First-principles data

* AlInGa2Sb4 [P-4m2], -0.5% isotropic strain within the (100) plane: PBE mean atomic volume 31.5 Å3/atom